[transition-state theory on r2SCAN+rVV10] NH2/OH/NH-terminated a-Si2N2O (1.7, 3.4 and 3.4 groups/nm², respectively), etch step (*NH)(*O)SiF2 + HF(g) + H2O(g) → (*O)SiF3···*NH2 + H2O(g) (HF adding across the Si-N back bond, with H2O as the proton's relay; once the site has reacted with 1 HF), at the Si that starts bonded to F at 1.58, F at 1.60, O at 1.62 and N at 1.68 Å, 1.18 nm² cell (remark: this method missed its lab check on barriers; a higher saddle may lie on the way; a lower path may exist; its edge-sharing tetrahedra may be unusually reactive; one patch of a glass that a learned potential made; one site of one small amorphous model; the surface is metastable, as it has a lower form): log base 10 of the per-second reaction rate constant of the adsorbed species at 25 °C = -16.4, log base 10 of the per-second reaction rate constant of the adsorbed species at 250 °C = -4.5, log base 10 of the per-second reaction rate constant of the adsorbed species at 600 °C = 1.7